Computed values

NH3(a) + Cl(a) → NH2(a) + HCl(a) on θ-CuAl2(001) (Al-terminated) / harmonic transition-state theory on RPBE//rev-vdW-DF2 (remark: a lower minimum lies just before the saddle) / log10 of the forward rate constant in s⁻¹ at 200 °C, per site at unit coverages -3.9 / log10 of the forward rate constant in s⁻¹ at 300 °C, per site at unit coverages -1.0 / log10 of the forward rate constant in s⁻¹ at 400 °C, per site at unit coverages 1.0
surface reaction CH2CC_ads → CHCC_ads + H_ads on IrAl(110), Al/Ir termination / harmonic transition-state theory on RPBE//rev-vdW-DF2 / log10 kf(200 °C) in s⁻¹ 0.1 / log10 kf(300 °C) in s⁻¹ 2.4 / log10 kf(400 °C) in s⁻¹ 4.0 / common logarithm of the rate constant of the back reaction in s⁻¹ per site, at 300 °C and unit coverages 6.8
NiCl2* ⟶ NiCl* + Cl* at the Ni-terminated (100) facet of δ-phase Ni2Si (lattice constants b < a < c) / harmonic transition-state theory on rev-vdW-DF2 (remark: this method missed its lab check on barriers) / log10 kf(200 °C) in s⁻¹ 10.5 / log10 kf(300 °C) in s⁻¹ 10.9 / log10 kf(400 °C) in s⁻¹ 11.1 / common logarithm of the rate constant of the back reaction in s⁻¹ per site, at 300 °C and unit coverages 9.4 / log10 of the reactive sticking coefficient at 300 °C 0.0
elementary step NH2* + O* → NH* + OH* on Cu(111) / harmonic transition-state theory on r²SCAN+rVV10//rev-vdW-DF2 (remark: the same calculation in rev-vdW-DF2 missed its lab check on barriers) / log10 of the forward rate constant in s⁻¹ at 200 °C, per site at unit coverages 6.4 / log10 of the forward rate constant in s⁻¹ at 300 °C, per site at unit coverages 7.6 / log10 of the forward rate constant in s⁻¹ at 400 °C, per site at unit coverages 8.4 / common logarithm of the rate constant of the back reaction in s⁻¹ per site, at 300 °C and unit coverages 5.3
the reaction CHNH* → CH* + NH* on Si-terminated NiSi2(111) / harmonic transition-state theory on optB88-vdW//rev-vdW-DF2 (remark: the same calculation in rev-vdW-DF2 missed its lab check on barriers; the surface itself rearranges) / log10 kf(200 °C) in s⁻¹ -5.1 / log10 kf(300 °C) in s⁻¹ -1.9 / log10 kf(400 °C) in s⁻¹ 0.4 / common logarithm of the rate constant of the back reaction in s⁻¹ per site, at 300 °C and unit coverages 1.6
reaction Al(EtCp)Cl2* → Al(EtCp)Cl* + Cl* on Al/Co-terminated CoAl(110) / harmonic transition-state theory on r²SCAN+rVV10//rev-vdW-DF2 (remark: the same calculation in rev-vdW-DF2 missed its lab check on barriers; the slab's lower magnetic state isn't used) / log10 kf(200 °C) in s⁻¹ 11.6 / log10 kf(300 °C) in s⁻¹ 11.8 / log10 kf(400 °C) in s⁻¹ 11.9 / common logarithm of the rate constant of the back reaction in s⁻¹ per site, at 300 °C and unit coverages 9.8 / log10 of the reactive sticking coefficient at 300 °C 0.0
loss of one I atom from adsorbed SiBr3I to the surface, forming SiBr3* and I*, on Si-terminated Mo3Si(110) / harmonic transition-state theory on r²SCAN+rVV10//rev-vdW-DF2 (remark: the same calculation in rev-vdW-DF2 missed its lab check on barriers; DFT didn't follow the whole path) / log10 kf(200 °C) in s⁻¹ 11.5 / log10 kf(300 °C) in s⁻¹ 11.7 / log10 kf(400 °C) in s⁻¹ 11.8 / common logarithm of the rate constant of the back reaction in s⁻¹ per site, at 300 °C and unit coverages -2.1 / log10 of the reactive sticking coefficient at 300 °C 0.0
the reaction cyclo[CCCH(O)CHCHCH]* + O* → cyclo[CCCCH(O)CHCH]* + OH* on Mo(321) / harmonic transition-state theory on RPBE//rev-vdW-DF2 / log10 of the forward rate constant in s⁻¹ at 200 °C, per site at unit coverages -7.6 / log10 of the forward rate constant in s⁻¹ at 300 °C, per site at unit coverages -4.0 / log10 of the forward rate constant in s⁻¹ at 400 °C, per site at unit coverages -1.4 / common logarithm of the rate constant of the back reaction in s⁻¹ per site, at 300 °C and unit coverages 1.7
TaHF4(a) + H(a) → TaF4(a) + H2(a) on Al3Ta(110) (Al-terminated) / harmonic transition-state theory on RPBE//rev-vdW-DF2 / log10 of the forward rate constant in s⁻¹ at 200 °C, per site at unit coverages 6.1 / log10 of the forward rate constant in s⁻¹ at 300 °C, per site at unit coverages 7.3 / log10 of the forward rate constant in s⁻¹ at 400 °C, per site at unit coverages 8.2 / common logarithm of the rate constant of the back reaction in s⁻¹ per site, at 300 °C and unit coverages 3.2
reaction Ru(CH3NC(CH3)NCH2)(Me-amd)* → Ru(Me-amd)* + CH3NC(CH3)NCH2* on Ru(0001), Me-amd: N,N'-dimethylacetamidinate / harmonic transition-state theory on r²SCAN+rVV10//rev-vdW-DF2 (remark: the same calculation in rev-vdW-DF2 missed its lab check on barriers) / log10 kf(200 °C) in s⁻¹ 4.6 / log10 kf(300 °C) in s⁻¹ 6.6 / log10 kf(400 °C) in s⁻¹ 8.0 / common logarithm of the rate constant of the back reaction in s⁻¹ per site, at 300 °C and unit coverages 5.1
the reaction Pt(CH2)* → Pt* + CH2* on Pt(111) / harmonic transition-state theory on rev-vdW-DF2 (remark: this method missed its lab check on barriers) / log10 kf(200 °C) in s⁻¹ 5.1 / log10 kf(300 °C) in s⁻¹ 6.5 / log10 kf(400 °C) in s⁻¹ 7.4 / common logarithm of the rate constant of the back reaction in s⁻¹ per site, at 300 °C and unit coverages 9.1
surface reaction AlH(CH3)Cl_ads → Al(CH3)Cl_ads + H_ads on Al3Sc(111), Al/Sc termination / harmonic transition-state theory on RPBE//rev-vdW-DF2 / log10 kf(200 °C) in s⁻¹ 12.7 / log10 kf(300 °C) in s⁻¹ 12.8 / log10 kf(400 °C) in s⁻¹ 12.8 / common logarithm of the rate constant of the back reaction in s⁻¹ per site, at 300 °C and unit coverages 9.0 / log10 of the reactive sticking coefficient at 300 °C 0.0
reaction Al(CH3)2Cl* + RuCl2(CO)3* → Al(CH3)2Cl2* + RuCl(CO)3* on the Al-terminated RuAl(100) surface / harmonic transition-state theory on RPBE//rev-vdW-DF2 (remark: close to its periodic image, so may depend on the cell's size; no saddle, as the path falls straight to the products) / log10 of the forward rate constant in s⁻¹ at 200 °C, per site at unit coverages 7.6 / log10 of the forward rate constant in s⁻¹ at 300 °C, per site at unit coverages 8.4 / log10 of the forward rate constant in s⁻¹ at 400 °C, per site at unit coverages 8.9 / common logarithm of the rate constant of the back reaction in s⁻¹ per site, at 300 °C and unit coverages 8.7
elementary step *Nb(N(CH3)2)4 → *Nb(N(CH3)2)3 + *N(CH3)2 over the Si-terminated NbSi2 (10-12) facet / harmonic transition-state theory on r²SCAN+rVV10//rev-vdW-DF2 (remark: the same calculation in rev-vdW-DF2 missed its lab check on barriers) / log10 kf(200 °C) in s⁻¹ 9.2 / log10 kf(300 °C) in s⁻¹ 9.9 / log10 kf(400 °C) in s⁻¹ 10.3 / common logarithm of the rate constant of the back reaction in s⁻¹ per site, at 300 °C and unit coverages -9.6
elementary step Ta(NH2)F3(ad) → TaF3(ad) + NH2(ad) on ε-TaN(10-11) terminated by N atoms / harmonic transition-state theory on optB88-vdW//rev-vdW-DF2 (remark: the same calculation in rev-vdW-DF2 missed its lab check on barriers) / log10 kf(200 °C) in s⁻¹ 6.1 / log10 kf(300 °C) in s⁻¹ 7.4 / log10 kf(400 °C) in s⁻¹ 8.3 / common logarithm of the rate constant of the back reaction in s⁻¹ per site, at 300 °C and unit coverages 4.8
the reaction SiH2Cl* → SiH2* + Cl* on Co/Si-terminated CoSi2(110) / harmonic transition-state theory on optB88-vdW//rev-vdW-DF2 (remark: the same calculation in rev-vdW-DF2 missed its lab check on barriers) / log10 kf(200 °C) in s⁻¹ 7.7 / log10 kf(300 °C) in s⁻¹ 8.6 / log10 kf(400 °C) in s⁻¹ 9.3 / common logarithm of the rate constant of the back reaction in s⁻¹ per site, at 300 °C and unit coverages 9.6
CH3CHCH3* ⟶ CH3CCH3* + H* at the Al-terminated (110) facet of γ-phase TiAl / harmonic transition-state theory on RPBE//rev-vdW-DF2 / log10 kf(200 °C) in s⁻¹ -0.5 / log10 kf(300 °C) in s⁻¹ 1.9 / log10 kf(400 °C) in s⁻¹ 3.6 / common logarithm of the rate constant of the back reaction in s⁻¹ per site, at 300 °C and unit coverages 5.1
formation of CH3CH2C* and H* from adsorbed CH3CH2CH on (010)-oriented ScSi with Sc/Si surface termination (Miller indices for c < a < b) / harmonic transition-state theory on r²SCAN+rVV10//rev-vdW-DF2 (remark: the same calculation in rev-vdW-DF2 missed its lab check on barriers; the program warned about an electronic state) / log10 kf(200 °C) in s⁻¹ 4.3 / log10 kf(300 °C) in s⁻¹ 5.9 / log10 kf(400 °C) in s⁻¹ 7.0 / common logarithm of the rate constant of the back reaction in s⁻¹ per site, at 300 °C and unit coverages 3.7
the reaction CH2NH* → CH2* + NH* on Ni(111) / harmonic transition-state theory on rev-vdW-DF2 (remark: this method missed its lab check on barriers) / log10 kf(200 °C) in s⁻¹ 5.4 / log10 kf(300 °C) in s⁻¹ 6.8 / log10 kf(400 °C) in s⁻¹ 7.7 / common logarithm of the rate constant of the back reaction in s⁻¹ per site, at 300 °C and unit coverages 1.7 / log10 of the reactive sticking coefficient at 300 °C -0.1
the reaction CF3C(O)2CHC(CF3)O* → CHC(CF3)O* + CF3C(O)O* on Ir(211) / harmonic transition-state theory on RPBE//rev-vdW-DF2 / log10 kf(200 °C) in s⁻¹ 8.2 / log10 kf(300 °C) in s⁻¹ 9.0 / log10 kf(400 °C) in s⁻¹ 9.6 / common logarithm of the rate constant of the back reaction in s⁻¹ per site, at 300 °C and unit coverages -9.6
elementary step NH3* + F* → NH2* + HF* on Co(0001) / harmonic transition-state theory on r²SCAN+rVV10//rev-vdW-DF2 (remark: the same calculation in rev-vdW-DF2 missed its lab check on barriers) / log10 of the forward rate constant in s⁻¹ at 200 °C, per site at unit coverages 2.5 / log10 of the forward rate constant in s⁻¹ at 300 °C, per site at unit coverages 4.3 / log10 of the forward rate constant in s⁻¹ at 400 °C, per site at unit coverages 5.5 / common logarithm of the rate constant of the back reaction in s⁻¹ per site, at 300 °C and unit coverages 12.2
CHCHCHCHC(ads) → CHCHCH(ads) + CHC(ads) on PtSi(011) with Si termination, axes b < a < c / harmonic transition-state theory on rev-vdW-DF2 (remark: this method missed its lab check on barriers; the surface itself rearranges) / log10 kf(200 °C) in s⁻¹ -2.6 / log10 kf(300 °C) in s⁻¹ 0.3 / log10 kf(400 °C) in s⁻¹ 2.3
breakdown of W(C2H4)Cl4 already adsorbed on tungsten (110) into WCl4* and C2H4* / harmonic transition-state theory on RPBE//rev-vdW-DF2 / log10 kf(200 °C) in s⁻¹ 7.2 / log10 kf(300 °C) in s⁻¹ 8.3 / log10 kf(400 °C) in s⁻¹ 9.0 / common logarithm of the rate constant of the back reaction in s⁻¹ per site, at 300 °C and unit coverages 4.4
elementary step BH3* + Cl* → BH2* + HCl* on Rh(111) / harmonic transition-state theory on rev-vdW-DF2 (remark: this method missed its lab check on barriers; probably too high; only an estimate, as no saddle converged) / log10 of the forward rate constant in s⁻¹ at 200 °C, per site at unit coverages -1.0 / log10 of the forward rate constant in s⁻¹ at 300 °C, per site at unit coverages 2.0 / log10 of the forward rate constant in s⁻¹ at 400 °C, per site at unit coverages 4.1 / common logarithm of the rate constant of the back reaction in s⁻¹ per site, at 300 °C and unit coverages 11.5
reaction Mo(N(CH3)2)2* → Mo(N(CH3)2)* + N(CH3)2* on Mo/N-terminated β-Mo2N(001) / harmonic transition-state theory on RPBE//rev-vdW-DF2 (remark: the saddle has no imaginary mode on a rigid slab; an earlier saddle may be higher) / log10 kf(200 °C) in s⁻¹ -0.5 / log10 kf(300 °C) in s⁻¹ 1.9 / log10 kf(400 °C) in s⁻¹ 3.5 / common logarithm of the rate constant of the back reaction in s⁻¹ per site, at 300 °C and unit coverages 9.3
the reaction CHOH* → CH* + OH* on Si-terminated tetragonal WSi2(112) / harmonic transition-state theory on rev-vdW-DF2 (remark: this method missed its lab check on barriers; the surface itself rearranges) / log10 kf(200 °C) in s⁻¹ 7.3 / log10 kf(300 °C) in s⁻¹ 8.2 / log10 kf(400 °C) in s⁻¹ 8.9 / common logarithm of the rate constant of the back reaction in s⁻¹ per site, at 300 °C and unit coverages -9.2
reaction Ru(cyclo[CCHCHCHCHCH])* → Ru* + cyclo[CCHCHCHCHCH]* on Ru/Si-terminated CsCl-type RuSi(110) / harmonic transition-state theory on r²SCAN+rVV10//rev-vdW-DF2 (remark: the same calculation in rev-vdW-DF2 missed its lab check on barriers) / log10 kf(200 °C) in s⁻¹ -1.8 / log10 kf(300 °C) in s⁻¹ 0.7 / log10 kf(400 °C) in s⁻¹ 2.5 / common logarithm of the rate constant of the back reaction in s⁻¹ per site, at 300 °C and unit coverages 5.1
loss of one H atom from adsorbed AlH(CH3) to the surface, forming Al(CH3)* and H*, on Al-terminated Al3Ti(110) / harmonic transition-state theory on rev-vdW-DF2 (remark: this method missed its lab check on barriers) / log10 kf(200 °C) in s⁻¹ 10.8 / log10 kf(300 °C) in s⁻¹ 11.3 / log10 kf(400 °C) in s⁻¹ 11.6 / common logarithm of the rate constant of the back reaction in s⁻¹ per site, at 300 °C and unit coverages 11.0
H dissociation step SiHOC(CH3)(CHC(CH3)(O))(ad) → SiOC(CH3)(CHC(CH3)(O))(ad) + H(ad) on the Si-terminated RhSi(011) slab (MnP-type bulk cell with b < a < c) / harmonic transition-state theory on optB88-vdW//rev-vdW-DF2 (remark: the same calculation in rev-vdW-DF2 missed its lab check on barriers) / log10 kf(200 °C) in s⁻¹ 5.0 / log10 kf(300 °C) in s⁻¹ 6.4 / log10 kf(400 °C) in s⁻¹ 7.5 / common logarithm of the rate constant of the back reaction in s⁻¹ per site, at 300 °C and unit coverages 10.7
CH2CH(ads) → CH2(ads) + CH(ads) on mixed-terminated (Al/Ni) NiAl(110) / harmonic transition-state theory on rev-vdW-DF2 (remark: this method missed its lab check on barriers) / log10 kf(200 °C) in s⁻¹ 1.4 / log10 kf(300 °C) in s⁻¹ 3.5 / log10 kf(400 °C) in s⁻¹ 4.9 / common logarithm of the rate constant of the back reaction in s⁻¹ per site, at 300 °C and unit coverages 7.1
reaction MoH2Cp2* → MoH2(cyclo[CCHCHCHCH])(Cp)* + H* on Si-terminated Mo5Si3(110) / harmonic transition-state theory on r²SCAN+rVV10//rev-vdW-DF2 (remark: the same calculation in rev-vdW-DF2 missed its lab check on barriers; the saddle has no imaginary mode on a rigid slab) / log10 kf(200 °C) in s⁻¹ 5.1 / log10 kf(300 °C) in s⁻¹ 6.4 / log10 kf(400 °C) in s⁻¹ 7.3 / common logarithm of the rate constant of the back reaction in s⁻¹ per site, at 300 °C and unit coverages -2.2 / log10 of the reactive sticking coefficient at 300 °C 0.0
decomposition of adsorbed Al(acac)Cl2 to adsorbed AlCl2 and an adsorbed acetylacetonate ligand on the Al/Rh-terminated (110) surface of RhAl, acac: acetylacetonate / harmonic transition-state theory on optB88-vdW//rev-vdW-DF2 (remark: the same calculation in rev-vdW-DF2 missed its lab check on barriers; DFT didn't follow the whole path) / log10 kf(200 °C) in s⁻¹ 1.1 / log10 kf(300 °C) in s⁻¹ 3.7 / log10 kf(400 °C) in s⁻¹ 5.6 / common logarithm of the rate constant of the back reaction in s⁻¹ per site, at 300 °C and unit coverages 8.5 / log10 of the reactive sticking coefficient at 300 °C -2.4